We ran r²SCAN on a complex of sulfur replacing oxygen and a gallium vacancy defect in beta-Ga₂O₃ (Ga site: 4-fold O coordination, mean distance 1.84 Å, O site: 3-fold Ga coordination, mean distance 1.87 Å, net moment 1 μB (q = 0) and 0 μB (q = -1)) (remark: the same atoms are lower as another defect; the host also self-traps holes; such energies were too low in their lab check) and found that its vertical emission energy if radiative (hole capture at charge -1) is 1.13 eV. We ran DD-r2SCAN on Sc on Hf's site next to a vacancy of O in HfZrO4 (Pc) (on the O site with 2 Hf + 2 Zr neighbours at a mean 2.19 Å, net spin 1 μB at charge 0 and 0 μB at charge -1, in a metastable form at charge 0) (remark: such values missed their lab check) and found that its vertical emission energy if radiative (electron capture at charge 0) is 0.91 eV and its vertical photoionization energy (electron release from charge -1) is 2.78 eV. We ran DD-r2SCAN on a complex of hafnium replacing silicon and a nitrogen vacancy defect in beta-Si₃N₄ (P6₃/m, #176) (nitrogen site having 3 silicon neighbours, mean distance 1.73 Å, excess of spin-up over spin-down worth 1 μB at charge 0 and 0 μB at charge -1) (remark: such values missed their lab check) and found that its vertical emission energy if radiative (electron capture at charge 0) is 2.62 eV, its vertical photoionization energy (electron release from charge -1) is 4.21 eV, its vertical emission energy if radiative (hole capture at charge -1) is 2.74 eV and its vertical photoionization energy (hole release from charge 0) is 4.33 eV. When Nb on Zr's site in monoclinic ZrO2 (P21/c) (net spin 0 μB at charge +1 and 1 μB at charge 0) is calculated with DD-r2SCAN (remark: the host also self-traps holes; such values missed their lab check), the vertical emission energy if radiative (hole capture at charge 0) is 3.20 eV and the vertical photoionization energy (hole release from charge +1) is 5.07 eV. When a complex of magnesium replacing silicon and a silicon vacancy defect in 4H-SiC (Si(k) and Si(k) sites, total magnetization 1 μ_B (q = +1) and 0 μ_B (q = 0)) is calculated with HSE06 (remark: the spin is unsure; may be a broken-symmetry spin state; the same atoms are lower as another defect; such energies were too low in their lab check), the vertical emission energy if radiative (electron capture at charge +1) is 2.40 eV, the vertical photoionization energy (electron release from charge 0) is 3.14 eV and the vertical photoionization energy (hole release from charge +1) is 0.74 eV. When the hydrogen interstitial in h-BN (P6₃/mmc, #194) (total magnetic moment 0 μB for q = +1 and 1 μB for q = 0) is calculated with DD-r2SCAN (remark: one charge is never the lowest (negative U); such values missed their lab check), the vertical emission energy if radiative (electron capture at charge +1) is 1.01 eV, the vertical photoionization energy (electron release from charge 0) is 5.91 eV, the vertical emission energy if radiative (hole capture at charge 0) is 0.83 eV and the vertical photoionization energy (hole release from charge +1) is 5.73 eV. When the nickel interstitial in sapphire (Al₂O₃) (total magnetic moment 1 μB for q = +3 and 2 μB for q = +2) is calculated with HSE06 (remark: such energies were too low in their lab check), the vertical emission energy if radiative (electron capture at charge +3) is 6.04 eV and the vertical photoionization energy (hole release from charge +3) is 2.08 eV. When C on O's site next to Si on Hf's site in monoclinic HfO2 (P21/c) (on the O site with 4 Hf neighbours at a mean 2.20 Å, net spin 1 μB at charge -1 and 0 μB at charge -2) is calculated with r²SCAN (remark: one charge is never the lowest (negative U); such energies were too low in their lab check), the vertical emission energy if radiative (electron capture at charge -1) is 0.91 eV and the vertical photoionization energy (electron release from charge -2) is 2.95 eV. We ran r²SCAN on the titanium interstitial in zinc blende GaAs (F4̄3m, #216) (total magnetic moment 2 μB for q = +2 and 3 μB for q = +1) (remark: such energies were too low in their lab check) and found that its vertical emission energy if radiative (electron capture at charge +2) is 0.54 eV, its vertical photoionization energy (electron release from charge +1) is 0.75 eV, its vertical emission energy if radiative (hole capture at charge +1) is 0.20 eV and its vertical photoionization energy (hole release from charge +2) is 0.42 eV. We ran HISS on Ga on Zn's site next to a vacancy of In in InGaZnO4 (P2/m) (with its cations ordered, on the In site with 6 O neighbours at a mean 2.19 Å, net spin 1 μB at charge -1 and 0 μB at charge -2) (remark: such values missed their lab check) and found that its vertical emission energy if radiative (electron capture at charge -1) is 0.80 eV, its vertical photoionization energy (electron release from charge -2) is 3.45 eV, its vertical emission energy if radiative (hole capture at charge -2) is 0.59 eV and its vertical photoionization energy (hole release from charge -1) is 3.24 eV. When a complex of germanium replacing silicon and an oxygen vacancy defect in alpha-quartz SiO₂ (P3₂21, #154) (total magnetic moment 1 μB for q = +1 and 0 μB for q = 0, metastable configuration at q = +1) is calculated with DD-r2SCAN (remark: one charge is never the lowest (negative U); such values missed their lab check), the vertical emission energy if radiative (electron capture at charge +1) is 3.61 eV, the vertical photoionization energy (electron release from charge 0) is 9.71 eV, the vertical emission energy if radiative (hole capture at charge 0) is 0.87 eV and the vertical photoionization energy (hole release from charge +1) is 6.98 eV. We ran HISS on tungsten replacing titanium in rutile TiO₂ (P4₂/mnm, #136) (total magnetic moment 1 μB for q = +1 and 2 μB for q = 0) (remark: depends on the cell's size; the host also self-traps holes; such values missed their lab check) and found that its vertical emission energy if radiative (hole capture at charge 0) is 2.26 eV.